{"compound": "Sc5Au4In", "space_group": "No. 123", "method": "r2SCAN meta-GGA", "lattice constant a [Å]": 3.386, "lattice constant c [Å]": 17.45}
{"compound": "PdAuAl4 (101)", "space_group": "No. 123", "system": "10.3-Å-thick slab", "method": "TM", "work function [eV]": 4.12}